DFT results

| Formula | Case | Method | Remark | Result |
|---|---|---|---|---|
| polar o-phase (Pca21) Hf0.5Zr0.5O2 (010) film with 2 layers of metal ions and vacuum on both sides | polar axis along c, alternating Hf and Zr planes, clean surfaces | HSE06 on r²SCAN+rVV10 geometries | not checked against measurements; the film left that phase as it relaxed, and what it became depends on the search; the k-mesh can miss a band edge | two-surface average ionization energy (IE) 8.42 eV; E_vac − E_CBM averaged over both faces 3.36 eV; computed bandgap energy (counting any surface states) 5.1 eV |
| polar o-phase (Pca21) HfO2 (111) film with 5 layers of metal ions and vacuum on both sides | polar axis [001], HCl-covered surfaces (1 HCl/45 Å² each) | one-shot HSE06 on r²SCAN+rVV10 orbitals and geometries | this method missed its lab check; sensitive to the arrangement of H; the k-mesh can miss a band edge | ionization energy (IE) from the bulk VBM at the face with positive polarization charge 7.62 eV; IP (bulk VBM, P⁻ surface) 9.98 eV |
| polar o-phase (Pca21) ZrO2 (110) film with 8 layers of metal ions and vacuum on both sides | polar axis along c, 3 O replaced by NH on each surface per 37 Å² cell | HSE06 on r²SCAN+rVV10 geometries | this method missed its lab check; sensitive to the arrangement of H; the k-mesh can miss a band edge | bulk-referenced IP of the surface with the higher vacuum energy 6.75 eV; bulk-referenced ionization potential on the side with the lower vacuum level 6.23 eV |